Simulation summary

At the PBE0-D3(BJ)/SMD//B3LYP-D4 level, the oxidation of the Ge-Si bond in the SiGe cluster model GeH2(SiH3)-SiH3 by aqueous peracetic acid (+3 explicit H2O, 1 M etchant, 1-step oxidation) (remark: this method missed its lab check; ωB97M-V's barriers for Ge and SiGe are far above those from measured etch rates) shows an effective activation Gibbs energy at 25 °C (maximum rise above the lowest preceding minimum, reactants included) of 98.6 kJ mol⁻¹ and a base-10 logarithm of the per-bond Eyring rate in s⁻¹ at 25 °C and an etchant concentration of 1 mol L⁻¹ of -4.5.
According to r²SCAN molecular dynamics, one impact of a neutral 14 eV Ar atom on graphite(0001) surface (approach at 45° from perpendicular, extrapolated incoming path passing two first-layer C atoms at 1.26 and 0.43 Å, target temperature 0 K, depth increasing inward from the highest host atom) (remark: one trajectory, not a mean) has a distance from the projectile to the nearest atom at 1.3 fs of 3.47 Å, a distance from the projectile to the nearest atom at 9.2 fs of 3.01 Å, a distance from the projectile to the nearest atom at 17.2 fs of 2.53 Å, a distance from the projectile to the nearest atom at 25.6 fs of 2.10 Å, a distance from the projectile to the nearest atom at 33.1 fs of 2.06 Å and a distance from the projectile to the nearest atom at 35.2 fs of 2.11 Å.
At the rev-vdW-DF2 level, the surface reaction SiI3_ads → SiI2_ads + I_ads on single-crystal Mo(110) (remark: this method missed its lab check; a reactant or product has no intact minimum; further bonds break past the saddle) shows an activation barrier relative to the adsorbed reactant of 0.01 eV.
According to DFT (r2SCAN), titanium at the coincidence interface joining Ru(0001) to β-Si3N4(0001) (solute coverage 1 atom per 1.58 nm², 25:3 coincidence cell, 30° rotation, Si3N4 strained 2.6% and 2.6%) (remark: not checked against measurements; an idealized interface, with no sites tried inside the Si3N4) has a free-surface segregation energy in ruthenium, solute on the Ru fracture surface, referenced to a bulk substitutional site (negative if bound) of -0.58 eV.
At the r²SCAN+rVV10 level, TiCl4 adsorbed on bare monoclinic ZrO2(-111) (coverage 0.75 per nm², intact) (remark: not checked against measurements) shows a ΔE_ads (negative means binding) of -3.05 eV.
At the HSE06-D3(BJ)//r²SCAN+rVV10 level, the reaction [C4H7O2]* + HfCl4 → Cl* + [C4H7O2]HfCl3 at a full inhibitor layer of butanoic acid (bound by nPrCOOH + OH* → C4H7O2* + H2O; 3.4 per nm²) on a-SiO2 with a surface OH coverage of 4.1 per nm² (1.45 nm² periodic slab model) (remark: not checked against measurements; one patch of a glass that a learned potential made; the separated products may be too high; the slab has a lower form) shows a ΔE_r for non-interacting reactants going to non-interacting products of 0.39 eV.
According to RPBE-D3//r²SCAN+rVV10, HI on the fully Si–H terminated Si(111) surface (molecularly adsorbed at 0.87 per nm²) (remark: not checked against measurements) has a ΔE_ads (negative means binding) of -0.16 eV.
According to RPBE, cubic SrTiO3 (Pm-3m) (cubic perovskite structure, in tension along [110], other stresses relaxed) (remark: the same calculation in r2SCAN missed its lab check; in r2SCAN the structure is unstable, or nearly so, even before it's strained; earlier instabilities weren't tested) has an ideal tensile strength (ITS, first local maximum in true stress) of 46.0 GPa.